{"compound": "tetragonal Br4 Rb2 S1", "space_group": "I4/mmm", "method": "MACE-MPA-0+D3(BJ) (machine-learned potential)", "Voigt–Reuss–Hill shear modulus [GPa]": 7.88, "Young's modulus (Voigt–Reuss–Hill average) [GPa]": 19.60, "elastic constant C11 [GPa]": 24.81, "elastic constant C12 [GPa]": 6.60, "elastic constant C13 [GPa]": 7.53, "elastic constant C33 [GPa]": 21.79}
{"compound": "monoclinic Ba1 Cu3 O5 Sr1", "space_group": "C2/m", "system": "C2/m order with 100% unlike pairs", "method": "SevenNet-l3i5 (machine-learned potential)", "Voigt–Reuss–Hill shear modulus [GPa]": 42.72, "Young's modulus (Voigt–Reuss–Hill average) [GPa]": 110.9, "max. Γ phonon freq. (computed cell) [cm^-1]": 534.5, "total energy with respect to the Amm2-ordered phase [meV per atom]": 2.452, "Poisson's ratio (Hill)": 0.298, "longitudinal wave speed cL in a polycrystal [km s⁻¹]": 5.128}